1. rutile VO2(1 0 1) slab [P4_2/mnm], 11.9 Å film: LDA (remark: doubtful: it includes the strain energy of another functional's geometry) surface energy σ 1.34 J/m2
2. TiRuIrAl(1 1 0) slab [F-43m], 10.7 Å film: LDA (remark: doubtful: it includes the strain energy of another functional's geometry) surface energy σ 2.95 J/m2